[HSE06] ZnGa2AsPO7 in R3: calculated smallest valence-to-conduction band gap at the same k-point = 4.199 eV
[HSE06+D3(BJ)] C22H12S2 in P2_1: calculated smallest valence-to-conduction band gap at the same k-point = 2.108 eV, orientationally averaged effective hole mass (harmonic average) = 1.623 m0
[vdW-DF3-opt2] KAlSTe in I2_12_12_1, with the lattice vectors of AgAlSTe: calculated smallest valence-to-conduction band gap at the same k-point = 2.313 eV
[AM05] Zn3SeTe2 in C222, (001) plane strained biaxially by -0.75%: calculated smallest valence-to-conduction band gap at the same k-point = 0.418 eV